First-principles data

ordered CsAuI₁.₅Cl₁.₅ (space group No. 42), +2.4% axial strain in the [001] direction | HSE06@PBE | calculated lowest direct bandgap: 0.991 eV
Sc₂InYN₄ (space group No. 65) | HSE06 hybrid DFT | calculated lowest direct bandgap: 1.853 eV